{"formula": "Ge3PbC4", "sg": "Pm", "xc": "DFT-PBEsol", "theoretical energy band gap [eV]": 0.00}